DFT results

At the PBE0-D3(BJ) level, gaseous ZnCl(StBu) shows a Zn-Cl distance (centre to ligand) of 2.084 Å, a Zn-S distance (centre to ligand) of 2.132 Å, an intrinsic atomic orbital charge on the central Zn of 1.24 e and a Bader charge on the central Zn of 0.96 e. According to ωB97X-D3(BJ), gaseous ZnCl(OH)⁺ (doublet, cation of: chloro(hydroxo)zinc) has a Zn-Cl distance of 2.036 Å, a Zn-O distance of 1.957 Å and a Cl-Zn-O angle of 179 degrees. At the PBE0-D3(BJ) level, gaseous ZnCl(OSiMe3) shows a Zn-Cl distance (centre to ligand) of 2.063 Å, a Zn-O distance (centre to ligand) of 1.740 Å, an intrinsic atomic orbital charge on the central Zn of 1.40 e and a Bader charge on the central Zn of 1.19 e. At the ωB97X-D3(BJ) level, the gas-phase silyl-transfer TS leading from the reactants ZnCl2 and SiH2Cl2 to the products Zn(SiHCl2)Cl and HCl (via the spin-singlet route) shows a Zn-Cl distance (breaking bond) of 2.36 Å, a Zn-Cl Mayer bond order (breaking bond) of 0.59, a H-Si distance (breaking bond) of 1.91 Å, a H-Si Mayer bond order (breaking bond) of 0.27, a Zn-Si distance (forming bond) of 2.55 Å and a Zn-Si Mayer bond order (forming bond) of 0.57. According to ωB97X-D3(BJ), the product complex of the gas-phase ligand exchange RhCl(PF3)2 + Zn(C2H5)2 → Rh(C2H5)(PF3)2 + Zn(C2H5)Cl (singlet) has a Zn-Cl distance (bond that the reaction forms) of 2.31 Å and a Zn-Cl Mayer bond order (bond that the reaction forms) of 0.61. According to PBE0-D3(BJ), gaseous [ZnCl(OH)]2 has a Zn-Cl distance (centre to ligand) of 2.095 Å, a Zn-O distance (centre to ligand) of 1.920 Å, an intrinsic atomic orbital charge on the central Zn of 1.44 e, a Bader charge on the central Zn of 1.25 e and a distance between the two central atoms of 2.929 Å. At the PBE0-D3(BJ) level, gaseous ZnCl(SMe) shows a Zn-Cl distance (centre to ligand) of 2.082 Å, a Zn-S distance (centre to ligand) of 2.133 Å, an intrinsic atomic orbital charge on the central Zn of 1.25 e and a Bader charge on the central Zn of 0.96 e. At the ωB97X-D3(BJ) level, the formation of Zn(SiH2Cl)Cl from ZnCl2 and SiH2 via gas-phase insertion shows a Zn-Cl distance (reacting bond in the first reactant) of 2.08 Å, a Zn-Cl Mayer bond order (reacting bond in the first reactant) of 1.10 and a Hirshfeld charge on the Zn in the first reactant of 0.56 e. According to PBE0-D3(BJ), gaseous ZnCl(dmae) (dmae: 2-dimethylaminoethoxo) has a Zn-Cl distance (centre to ligand) of 2.109 Å, a Zn-O distance (centre to ligand) of 1.821 Å, a Zn-N distance (centre to ligand) of 2.155 Å, an intrinsic atomic orbital charge on the central Zn of 1.40 e and a Bader charge on the central Zn of 1.17 e. According to ωB97X-D3(BJ), gaseous ZnCl(NEt2)⁺ (doublet, cation of: chloro(diethylamido)zinc) has a Zn-Cl distance of 2.053 Å, a Zn-N distance of 1.916 Å and a Cl-Zn-N angle of 180 degrees. At the ωB97X-D3(BJ) level, gaseous ZnCl2(py)⁺ (doublet, cation of: dichloro(pyridine)zinc) shows a Zn-Cl distance (center to ligand) of 2.208 Å, a Zn-N distance of 1.926 Å, a Cl-Zn-Cl angle of 76 degrees, a smallest Cl-Zn-N angle of 142 degrees and a largest Cl-Zn-N angle of 143 degrees.